Simulation summary

Task: estimate the PET-OMat-S (machine-learned potential) result for Cuᵢ⁰ in lanthanum copper oxyselenide (P4/nmm) (32-atom supercell, elemental reference states).
Answer: formation enthalpy 1.88 eV

Q: What does MACE-MPA-0 (machine-learned potential) give for As_P (site 2 of 3) in a sheet of silicon monophosphide (1-in-18 replacement)?
A: The energy of substitution is 0.02 eV.

Task: estimate the PBE0@PBE result for a freestanding sheet of WMoS₄ (C2/m) (1-layer slab).
Answer: calculated direct band gap 3.027 eV
In the lab, bulk Mo0.5W0.5S2 (alloy, P63/mmc) shows a smallest direct gap of 1.86 eV (300 K, A exciton transition energy, exciton binding not added).

Task: estimate the DFT (PBE) result for a (001) film of HfO2 (about 8 Å thick, with Se for the outermost O).
Answer: calculated direct band gap 1.234 eV